1. amorphous oxide of In and Zn in the atomic ratio 5:1, In atom (bonded to 6 O; 3.45 Å from the defect) at interstitial H (charge +1; as a hydroxyl; nearest metals In at 2.6 Å, In at 2.6 Å, In at 2.6 Å, In at 2.8 Å and In at 3.4 Å): LAK on r2SCAN geometries (remark: such values missed their lab check, which had only other elements; a learned potential made the glass) ¹¹⁵In nuclear quadrupole coupling constant (C_Q) 162 MHz
2. ($\bar{1}$11) face of monoclinic-phase HfO$_{2}$ hydroxylated to 2.3 terminal and 2.3 bridging OH nm⁻² with 2.3 coadsorbed H$_{2}$O nm⁻², Si atom (in Cl3Si; bonded to 3 Cl, and to 2 O of the surface) of reacted SiCl4 (split into Cl3Si (on Hf and O) and Cl (with no bond to the surface)), coverage 0.76 per nm²: HSE06 ΔSCF on r2SCAN+rVV10 geometries (remark: its lab check passed, but had no case like this; other products may be lower) binding energy E$_{b}$ of the silicon 2p3/2 level with respect to the vacuum level of the surface without adsorbates (calibrated to one measured line) 107.53 eV
3. the gas-phase abstraction SnCl4 + GeH3 → SnCl3 + GeH3Cl: CCSD(T)//ωB97X-D3(BJ) enthalpy of reaction at 298 K -51.6 kJ mol⁻¹
4. BN (space group F-43m), Mn on B's site, charge 0, spin 2, about D2d symmetry, nucleus: Mn with 4 N at 1.81 to 1.82 Å, part of the defect and with the most spin: HSE (remark: transition-metal guests' couplings missed their lab check; the ground state is unsure; the orbital term is left out, and may be large) lowest-magnitude ⁵⁵Mn principal HFCC A$_{ii}$ -53.3 MHz, ⁵⁵Mn principal hyperfine coupling constant of intermediate magnitude -85.8 MHz, largest-magnitude principal value of the ⁵⁵Mn hyperfine tensor -85.8 MHz, core-polarization contribution to the ⁵⁵Mn isotropic hyperfine constant -207 MHz
5. c-In$_{2}$O$_{3}$, W atom occupying an In lattice site complexed with an In vacancy (W$_{\mathrm{In}}$–V$_{\mathrm{In}}$), charge +1, spin 1/2, on the In site with 6 O at a mean 2.18 Å and the In site with 6 O at a mean 2.19 Å, about C1 symmetry, nucleus: In with 6 O at 2.10 to 2.27 Å, 2.22 Å from the atom with the most spin: r2SCAN on HSE06 geometries (remark: this charge is never the stable one) site spin magnetisation (Voronoi-cell integration) -0.007 electrons
6. 4H-SiC (0001) bearing a single OH on each uppermost Si atom, ordered monolayer of the silanetriol C11H26O4Si (O-H* + R-Si(OH)3 → O-Si(OH)2R* + H2O, R = 11-hydroxyundecyl): r2SCAN+rVV10 on rev-vdW-DF2 geometries (remark: this kind of calculation missed its lab check; on the hexagonally stacked one of this polytype's two terraces; the silanes aren't cross-linked) grafting density giving the lowest per-molecule energy (of 3.49, 4.07 and 4.88) 4.07 molecules/nm²
7. Rh (space group Fm$\bar{3}$m, cubic), brittle cleavage along a (111) sheet of Os solutes occupying Rh lattice sites, 4.0 Os per nm² or 1 per 4 primitive cells of the plane, neutral cell, cut between atomic planes 2.19 Å apart, with Os on the relaxed surface after cleaving: r²SCAN (remark: r2SCAN probably overstates the clean faces' magnetism) net Bader charge of osmium 0.06 e, shortest osmium-rhodium distance 2.577 angstrom, height of osmium relative to the outermost substrate atom -0.11 angstrom
8. amorphous Ga-Zn oxide (Ga:Zn = 5:1), O atom (bonded to 3 Ga; 3.62 Å from the defect) at an O vacancy (charge 0; the missing O was bonded to 2 Ga and 1 Zn; nearest metals Ga at 1.3 Å, Zn at 1.8 Å, Ga at 2.4 Å, Ga at 2.9 Å and Zn at 3.5 Å): HSE06 on r2SCAN geometries (remark: such values missed their lab check; a learned potential made the glass) oxygen-17 quadrupolar coupling C_Q 4.73 MHz
9. tetragonal (P42/nmc) phase of HfO$_{2}$ doped with Pr on 18.8% of cation sites, with 4.69% of the O sites vacant for charge compensation, stress-free, one quasi-random Hf26Pr6O61 cell: r²SCAN (remark: not checked against measurements; the tetragonal cell is distorted, and is tetragonal only on average; nearer to cubic than to tetragonal) average high-frequency dielectric constant ε$_{∞}$ 4.61
10. hydroxylated hexagonal La$_{2}$O$_{3}$(0001) surface with 10.0 OH/nm², band of the O-H stretch of weakly hydrogen-bonded OH bonded to two La (mixed with the O-H stretch of OH bonded to three La; one mode per cell), 1.2 nm² cell: rev-vdW-DF2 (remark: such values missed their lab check in r2SCAN+rVV10; one of several forms of this termination) harmonic frequency 3673 cm^-1
11. a-SiO$_{2}$ (4.1 OH/nm²), band of the antisymmetric C-H stretch of CH3 bonded to N (the higher in wavenumber of 2 such; one mode per cell) at the reacting site after the step O-H* + (O)2Hf(NEtMe)2* → (O)3Hf(NEtMe)* + HNEtMe (earlier: Hf(NEtMe)4 binds at O-H and loses NEtMe as HNEtMe, then the grafted group loses NEtMe as HNEtMe to another O-H), 1.5 nm² cell: GGA-PBEsol (remark: one small patch, and a learned potential made the glass; the product may have lower forms) average length of the stretching bonds 1.103 angstrom
12. wurtzite GaN, Ti interstitial (Ti$_{\mathrm{i}}$), charge +4: r²SCAN (remark: such values missed their lab check, which had only other elements) Ga 2p ΔBE (initial state, defective minus perfect crystal, 2-atom average at 2.5 Å from the defect center) 2.30 eV, initial-state Ga 2p core-level binding energy shift relative to the pristine crystal, averaged over 2 atoms at 2.6 Å from the defect center (lower value of 2 inequivalent site types at that distance) 2.13 eV, initial-state ΔE$_{B}$(Ga 2p) w.r.t. perfect crystal (one atom at r = 2.6 Å from defect center, higher-valued of 2 site types at this r) 2.51 eV, initial-state ΔBE(Ga 2p) vs. defect-free crystal (single atom at r = 2.7 Å from defect center) 2.02 eV, Ga 2p ΔBE (initial state, defective minus perfect crystal, 2-atom average at 3.7 Å from the defect center) 1.40 eV
13. w-AlN, Mg atom occupying an Al lattice site complexed with a Ti atom occupying an Al lattice site (Mg$_{\mathrm{Al}}$–Ti$_{\mathrm{Al}}$), charge -1, spin 1/2, about Cs symmetry, nucleus: Al with 4 N at 1.87 to 1.91 Å, 3.18 Å from the atom with the most spin, mean of 2 alike: HSE (remark: the isotropic part lacks core polarization) ²⁷Al isotropic hyperfine coupling constant 9.39 MHz, ²⁷Al anisotropic hyperfine constant b (A∥ = a + 2b) 0.94 MHz
14. PF3 adsorbed on Si-terminated PtSi(011) (axes b < a < c) precovered with 12.7 Pt per nm², 1.58 nm² cell: r2SCAN+rVV10//rev-vdW-DF2 (remark: the same calculation in rev-vdW-DF2 missed its lab check on clean surfaces; the surface itself rearranges; the layer rearranges into a lower form than its reference; an adsorbed state may be short-lived; the layer has a lower arrangement that the search missed; the layer is metastable) adsorption energy E$_{ads}$ (negative = bound) -2.03 eV
15. a free-standing (001) film of 5 cation layers cut from θ (C2/m) Al2O3, indexed on a 11.8 × 2.9 × 5.6 Å cell, bare: r2SCAN+rVV10 (remark: not checked against measurements; the k-mesh can miss a band edge) ionization energy of the surface with the higher vacuum level 8.61 eV, electron affinity χ on the side with the higher vacuum level 4.96 eV, calculated bandgap (counting any surface states) 3.66 eV
16. amorphous Ta2O5 with 4.7 OH per nm², surface O atom (bonded to H and 2 Ta, and to Zr of the adsorbate; donating an H bond to N; 1.7 Å below the adsorbate-free surface's top heavy atom) beside the adsorbed product of the step O-H* + Zr(NMe2)4 → O-Zr(NMe2)3* + HNMe2, coverage 0.79 per nm²: r2SCAN+rVV10 (remark: one small patch, and a learned potential made the glass; the surface is metastable, as it has a lower form; the product may have lower forms) interatomic distance between bonded O and H atoms 0.97 angstrom, shortest O–Ta bond 2.17 angstrom, d$_{max}$(O–Ta) 2.19 angstrom, O–Zr bond length to the adsorbate 2.71 angstrom, H···N distance of the donated hydrogen bond 2.39 angstrom